First-principles data

Compound  Symmetry  System  Functional  Remark  Result
amorphous In-Zn oxide (In:Zn = 2:1)  -  O atom (bonded to 1 In and 2 Zn; 3.43 Å from the defect) at interstitial H (charge -1; as a hydroxyl; nearest metals Zn at 2.5 Å, Zn at 2.7 Å, In at 2.7 Å, In at 3.0 Å and In at 3.0 Å)  HSE06 on r2SCAN geometries  such values missed their lab check; a learned potential made the glass; the structure isn't a minimum in HSE06; it may ionize in a larger cell; metals trap two of the electrons, and in HSE06 such forms are almost never as stable as charge +1; includes a lasting rearrangement of the glass  oxygen-17 quadrupolar coupling C_Q -2.05 MHz
a free-standing (001) film of 6 cation layers cut from polar orthorhombic (Pca21) ZrO2  -  polar axis c, with 1 × (O²⁻ added on the positive face and O²⁻ taken off on the negative face) per 27 Å² cell, faces named by its polarization as cut  LDA on r2SCAN+rVV10 geometries  not checked against measurements; the film left that phase as it relaxed, and what it became depends on the search  vacuum level step across the film (positive-polarization side minus negative-polarization side) 0.00 eV
O vacancy in the interfacial region between an amorphous Al2O3 film and the SnO(001) substrate  -  2.7 Å deep in SnO, measured from interface 1  r2SCAN+rVV10  one site in one model; one charge is only metastable; includes a wider rearrangement of the stack; the same calculation in HSE06 missed its lab check  thermodynamic charge transition level ε(+1/0) referenced to the SnO valence band maximum 0.63 eV
hexagonal tantalum disilicide  P6222  vacancy-mediated La diffusion, replacing silicon, with a silicon-site vacancy as its partner  r²SCAN  this method missed its lab check  Q at fixed vacancy concentration -0.09 eV
HCOO adsorbate on the Mo(321) slab with a pre-existing adlayer of 2.4 Cp rings/nm²  -  surface cell area 1.67 nm²  rev-vdW-DF2  this method missed its lab check on clean surfaces; the layer has a lower arrangement that the search missed  formation energy referenced to gas-phase H2O, CH4 and H2 -0.28 eV
amorphous In-Ga-Zn oxide (In:Ga:Zn = 1:4:1)  -  O atom (bonded to 2 Ga and 1 Zn at 1.83 to 1.97 Å), defect-free, quenched sample 5  r2SCAN with semicore states  such values missed their lab check; a learned potential made the glass  oxygen-17 quadrupolar coupling C_Q 4.82 MHz
additional gold atom in the amorphous HfO2 matrix  -  average of the lowest-energy sites of the cells  r2SCAN+rVV10 on r2SCAN geometries  not checked against measurements; a learned potential made the glass  (+3/+1) transition level above the valence band 0.59 eV; (+1/-1) transition level above the valence band 2.47 eV
MgO  Fm-3m  Al on Mg's site next to Ti on Mg's site, charge 0, spin 3/2, about C2v symmetry, nucleus: Ti with 6 O at 2.23 to 2.24 Å, part of the defect and with the most spin  PBEsol on HSE06 geometries  not a gapped ground state in this method  Voronoi atomic spin population ρ 1.952 electrons